Simulation summary

We ran r²SCAN on Ca2PdAl7 (P-4m2) and found that its interband contribution to ε2 at 3 eV is 14 and its interband contribution to ε2 at 5 eV is 5.0.
When Sr2RhC2 (No. 164) is calculated with r²SCAN, the interband contribution to ε2 at 3 eV is 5.0 and the interband contribution to ε2 at 5 eV is 3.5.
We ran r²SCAN on In3Ga11 (Immm) and found that its interband contribution to ε2 at 0.5 eV is 255, its interband contribution to ε2 at 0.75 eV is 143, its interband contribution to ε2 at 1 eV is 103, its interband contribution to ε2 at 1.25 eV is 80, its interband contribution to ε2 at 1.5 eV is 54 and its interband contribution to ε2 at 2 eV is 25.
We ran r²SCAN on ScAg4 (I4/mmm) and found that its interband contribution to ε2 at 0.5 eV is 28, its interband contribution to ε2 at 0.75 eV is 48, its interband contribution to ε2 at 1 eV is 36, its interband contribution to ε2 at 1.25 eV is 24, its interband contribution to ε2 at 1.5 eV is 22 and its interband contribution to ε2 at 2 eV is 14.
When TiIr6Zn5 (No. 71) is calculated with r²SCAN, the interband contribution to ε2 at 0.5 eV is 87, the interband contribution to ε2 at 0.75 eV is 44, the interband contribution to ε2 at 1 eV is 23, the interband contribution to ε2 at 1.25 eV is 16, the interband contribution to ε2 at 1.5 eV is 14 and the interband contribution to ε2 at 2 eV is 18.
When ScRu2Sn (No. 225) is calculated with r²SCAN, the interband contribution to ε2 at 3 eV is 14 and the interband contribution to ε2 at 5 eV is 11.
When Sc2PdCu (No. 225) is calculated with r²SCAN, the interband contribution to ε2 at 0.5 eV is 43, the interband contribution to ε2 at 0.75 eV is 14, the interband contribution to ε2 at 1 eV is 8.8, the interband contribution to ε2 at 1.25 eV is 7.9, the interband contribution to ε2 at 1.5 eV is 6.2 and the interband contribution to ε2 at 2 eV is 4.9.
We ran r²SCAN on LaRh2Bi (No. 166) and found that its interband contribution to ε2 at 0.5 eV is 25, its interband contribution to ε2 at 0.75 eV is 17, its interband contribution to ε2 at 1 eV is 11, its interband contribution to ε2 at 1.25 eV is 14, its interband contribution to ε2 at 1.5 eV is 15 and its interband contribution to ε2 at 2 eV is 15.